Formula  Symmetry  System  Functional  Remark  Result
H atom transfer from adsorbed CHC to the Si-terminated Mo3Si(110) surface, leaving C2*  -  -  r²SCAN+rVV10//rev-vdW-DF2  the same calculation in rev-vdW-DF2 missed its lab check  ETS − EIS, with the adsorbed reactant as initial state 0.99 eV
YAl3N4  Cm, #8  Cr interstitial, chemically ordered alloy  HSE06  this charge state isn't settled  distance between Cr and its nearest neighbor N in the +5 charge state 1.72 Å; distance between Cr and its nearest neighbor N in the +4 charge state 1.83 Å; distance between Cr and its nearest neighbor N in the +3 charge state 1.95 Å; distance between Cr and its nearest neighbor N in the +2 charge state 1.98 Å; distance between Cr and its nearest neighbor N in the 0 charge state 1.89 Å; distance between Cr and its nearest neighbor N in the -1 charge state 1.90 Å
ZB GaN containing 4.17% calcium and 4.17% silicon (cation basis)  -  σ = 0, single SQS configuration, Ga44Ca2Si2N48  r²SCAN+rVV10  not checked against measurements  energy difference from the wurtzite phase, E − E_wurtzite 28.4 meV per formula unit
near-interface O vacancy in HfSiO4/Si(001)  -  depth 5.7 Å in a-HfSiO4 from interface 2, the lower face of Si(001), with 2 Si nearest neighbours  HISS  one site in one model; not converged with the cell's size; a lower structure may be missing; the same calculation in HSE06 missed its lab check  effective electron correlation energy, U_eff, of the defect in charge state +1 -1.49 eV
ferroelectric LiNbO3  R3c  C on O's site  r²SCAN with HSE06 band edges  -  ZPL (h⁺ capture at q = -2) 3.07 eV; E_rel (h⁺ capture at q = -2) 0.96 eV; average phonon energy ⟨ħω⟩ for hole trapping at a defect of charge -2 72 meV; lower limit of the Huang-Rhys parameter for hole capture at q = -2 13.5; classical barrier for nonradiative hole capture in charge state -2 1.15 eV; full width at half maximum of the emission band at 300 K for hole capture at charge -2 0.66 eV
clean W(110)  -  ordered monolayer of the phosphonic acid C4H11O3P (R-PO(OH)2 → RPO3* + H2, R = butyl)  rev-vdW-DF2  this kind of calculation missed its lab check  most stable coverage by energy per molecule (among 3.54, 4.04 and 4.72) 4.72 molecules/nm²
elementary step RhCl(CO)2* + Zn* → Rh(CO)2* + ZnCl* on Rh(111)  -  -  rev-vdW-DF2  this method puts whole depositions too far uphill  ΔE of reaction with adsorbates at infinite separation 0.00 eV
acid hydrolysis of the Si-O bond in the silicon oxynitride cluster model Si(NH2)2(OH)-OSiH3 by aqueous H3O⁺  -  microsolvated by 3 extra waters, 1 mol/L etchant, associative route  ωB97M-V/SMD//B3LYP-D4  this method missed its lab check  Gibbs free energy of the reactant complex relative to the separated reactants at 25 °C -12.9 kJ mol⁻¹; Gibbs energy of activation Δ‡G for TS1 measured from the isolated reactants (formation of the Si-O bond, 25 °C) 4.8 kJ mol⁻¹; G_rel of the 1st intermediate (adduct, T = 25 °C, referenced to separated reactants) -12.8 kJ mol⁻¹; second-intermediate free energy referenced to the free reactants (adduct, 25 °C) 2.0 kJ mol⁻¹; relative free energy of TS3 (2 H transfers, 25 °C, isolated reactants = 0) 2.8 kJ mol⁻¹; free energy of adduct intermediate IM3 with respect to the isolated reactants at 25 °C -69.1 kJ mol⁻¹